DFT results

| Formula | Space group | Method | Result |
|---|---|---|---|
| Hg4Mg8Te7SSe4 | P3m1 | MACE-MPA-0 (machine-learned potential) | elastic constant C44 12.71 GPa; highest phonon frequency at q = 0 for the cell used in the calculation 285.7 cm⁻¹; formation energy referenced to the P3m1 phases of HgMg2S2Se and HgMg2Te2Se 1.970 meV/atom; ν (Hill average) 0.328; longitudinal sound velocity v_l (polycrystalline) 3.379 km s⁻¹; polycrystalline transverse sound velocity 1.710 km s⁻¹ |
| In2Al5As6Sb | R3m | SevenNet-0+D3(BJ) (machine-learned potential) | elastic constant C44 17.96 GPa; ν (Hill average) 0.336; empirical-model Hv 3.452 GPa |
| Sc2Pt2In | P4/mbm | PBEsol | elastic constant C44 51.84 GPa; ν (Hill average) 0.345; longitudinal sound velocity v_l (polycrystalline) 4.195 km s⁻¹; polycrystalline transverse sound velocity 2.043 km s⁻¹; θ_D from elastic constants 257.9 K |
| Ta5Mo4Pt | P4/mmm | PET-OMAD-S (machine-learned potential) | elastic constant C44 56.64 GPa; ν (Hill average) 0.363; longitudinal sound velocity v_l (polycrystalline) 4.558 km s⁻¹; polycrystalline transverse sound velocity 2.116 km s⁻¹; θ_D from elastic constants 279.4 K |
| CaMgGa2Al | I-4m2 | PET-OMat-S (machine-learned potential) | elastic constant C44 37.76 GPa; ν (Hill average) 0.231; longitudinal sound velocity v_l (polycrystalline) 5.129 km s⁻¹; polycrystalline transverse sound velocity 3.033 km s⁻¹; θ_D from elastic constants 360.6 K |
| Rb2OsO4 | I-42m | PBEsol | elastic constant C44 2.17 GPa; ν (Hill average) 0.399; longitudinal sound velocity v_l (polycrystalline) 2.233 km s⁻¹; polycrystalline transverse sound velocity 0.916 km s⁻¹; θ_D from elastic constants 106.2 K |
| Cs4BeAs2 | R-3m | HSE06 | elastic constant C44 4.34 GPa; ν (Hill average) 0.303; longitudinal sound velocity v_l (polycrystalline) 2.385 km s⁻¹; polycrystalline transverse sound velocity 1.268 km s⁻¹; θ_D from elastic constants 119.7 K |
| Ca2LaNi | P4mm | MACE-MPA-0 (machine-learned potential) | elastic constant C44 9.52 GPa; ν (Hill average) 0.289; longitudinal sound velocity v_l (polycrystalline) 3.376 km s⁻¹; polycrystalline transverse sound velocity 1.838 km s⁻¹; θ_D from elastic constants 193.3 K |